DFT results

BaFe2PAs (I4mm)
functional: PBEsol
N(E) within ~0.2 eV of EF: 0.556 states/eV per atom

PdAu2Ag2Sb (P-4m2), under +1.5% shear between [110] and [001]
functional: PBE
N(E) within ~0.2 eV of EF: 0.409 states/eV per atom

Ga8Se5S3 (P3m1)
functional: PBE+D3
reciprocal of the direction-averaged inverse hole effective mass: 0.344 mₑ

La2VAlO6 (P4/mmm)
functional: RPBE
magnetic moment per atom: 0.19 μB per atom

InGa2P2Sb (Imm2), same cell size and shape as InGa2As2Sb
functional: PET-OMat-S (machine-learned potential)
Voigt–Reuss–Hill shear modulus: 28.65 GPa
isotropic Young's modulus in the Voigt–Reuss–Hill (VRH) scheme: 68.12 GPa
Poisson's ratio (Voigt–Reuss–Hill average): 0.189
aggregate compressional wave velocity VP: 4.130 km s⁻¹
S-wave velocity of the polycrystalline material: 2.558 km s⁻¹
elastic-constant Debye temperature TD: 277.6 K

ZnAl2P2I2 (C2), +2% biaxial strain in the (001) plane
functional: r²SCAN
calculated minimum vertical band gap: 1.690 eV

PbSn4S5 (I4/mmm)
functional: vdW-DF
atomic volume: 27.6 A^3/atom

SnZnSe2 (R-3m)
functional: PBE
elastic stiffness constant C33: 92.54 GPa
elastic stiffness constant C44: 27.02 GPa
Poisson's ratio (Voigt–Reuss–Hill average): 0.322
aggregate compressional wave velocity VP: 3.870 km s⁻¹
S-wave velocity of the polycrystalline material: 1.982 km s⁻¹
elastic-constant Debye temperature TD: 229.7 K

c-ZrO2, external pressure of 10 GPa
functional: PBE
reciprocal of the direction-averaged inverse hole effective mass: 0.706 mₑ

tetragonal LaOF (P4/nmm)
functional: PBEsol
minimum optical phonon frequency ω_min at the Γ point (imaginary modes negative): 125.5 cm-1
orientationally averaged electronic relative permittivity εr,∞: 3.642
static refractive index n(0) averaged over directions: 1.909
refractive index difference ne − no: -0.114

ScBAl2N4 (P3m1)
functional: LDA
atomic volume: 10.1 A^3/atom

MoW2O9 (Cmmm), +3% uniaxial strain along [001]
functional: r2SCAN+rVV10
atomic volume: 15.2 A^3/atom

As2AlB3N6 (P3m1), external pressure of 6 GPa
functional: GFN1-xTB (tight binding)
N(E) within ~0.4 eV of EF: 0.229 states/eV per atom

Zn2SeTe (R3m)
functional: Stillinger-Weber (force field)
Voigt–Reuss–Hill shear modulus: 32.74 GPa
isotropic Young's modulus in the Voigt–Reuss–Hill (VRH) scheme: 86.20 GPa
elastic stiffness constant C11: 134.0 GPa
elastic stiffness constant C12: 61.95 GPa
elastic stiffness constant C13: 49.18 GPa
elastic stiffness constant C33: 118.8 GPa

ScGaO3 (Pnma), -0.75% strain applied along the [001] axis
functional: PBE
calculated band-gap energy: 4.13 eV

InGa4P5 (R3m), at 1 GPa
functional: PBEsol
reciprocal of the direction-averaged inverse hole effective mass: 0.256 mₑ

alpha-AlH3, -2.25% isotropic strain within the (10-10) plane
functional: PET-OMAD-S (machine-learned potential)
strain-induced change in total energy: 2.709 meV atom⁻¹
avg. in-plane stress (+ = tension): -2.671 GPa

Mg3Ag2Se4 (P-43m)
functional: HSE06@PBE
calculated band-gap energy: 1.79 eV

WMo3Te8 (Imm2), -0.5% uniaxial strain along [100]
functional: rev-vdW-DF2
atomic volume: 25.3 A^3/atom

K2CuSb (Cmcm), +1% biaxial strain in the (001) plane
functional: PBE
atomic volume: 33.8 A^3/atom

SrSnO2 (P2_1/m)
functional: PBEsol
shortest center-to-vertex distance in the Sn coordination polyhedron: 2.039 angstrom
distance from Sn to its farthest first-shell neighbor: 2.258 angstrom

Ga6AlAs7 (R3m), +3% strain applied along the [1-100] axis
functional: PET-OMAD-S (machine-learned potential)
atomic volume: 23.1 A^3/atom

Cd5Hg2S7 (R3m)
functional: PBEsol
atomic volume: 25.0 A^3/atom

ordered Mg0.5Zn0.5O (P3m1), -2% strain applied along the [0001] axis
functional: rigid-ion Morse (force field)
atomic volume: 11.8 A^3/atom